First-principles data

Calculations on NaCdPSe4 (I-4) with r²SCAN+rVV10 shifted to the HSE06 gap yield a long-wavelength refractive index of 2.23, a high-frequency dielectric constant of 4.98, a real refractive index (589 nm) of 2.36, a static electronic birefringence of 0.144, a 589 nm birefringence of 0.155 and an Abbe number Vd of 12.
With DFT (r2SCAN), we obtain for tetragonal MgZn12 (I4/mmm) an ε1 at 633 nm of -32 and an imaginary dielectric function ε2(633 nm) of 31.
Calculations on RbOsOCl4 (C2/m) with r²SCAN+rVV10 yield a maximum local spin magnetic moment μ_spin within a sphere of 0.93 μB.
With r²SCAN+U, we obtain for trigonal KTi3Si2O(PO4)6 (P-31c) a principal EFG component Vzz at the P site of 4.03 ×10²¹ V/m² and a ηQ(P) of 0.19.
Calculations on monoclinic Sr2Ti6O11N2 (Cm) with DFT (r2SCAN) yield a shortest Ti–O distance of 1.74 Å, a shortest Ti–N distance of 1.85 Å and a shortest Sr–O distance of 2.56 Å.
With DFT (r2SCAN), we obtain for hexagonal BaGaGe (P6_3/mmc) a R(450 nm) of 40 %, a R(550 nm) of 42 %, a R(633 nm) of 42 % and a R(650 nm) of 41 %.
With r²SCAN+rVV10, we obtain for cubic Fr2NaTlI6 (Fm-3m) a shortest Tl–I distance of 2.97 Å, a shortest Na–I distance of 3.07 Å and a shortest Fr–I distance of 4.28 Å.
Calculations on NaAgMg2Br6 (C2/c) with r²SCAN+rVV10 yield a 4d orbital population per Ag atom (occupied states) of 9.9, a barycentre of the filled part of the Ag 4d band referenced to the valence band edge Ev of -1.80 eV, a 4p orbital population per Br atom (occupied states) of 5.7 and a barycentre of the filled part of the Br 4p band referenced to the valence band edge Ev of -2.34 eV.